trigonal BiGe2SbSe5 (space group P3m1, #156) | r²SCAN | conduction-band effective mass: 0.17 m_0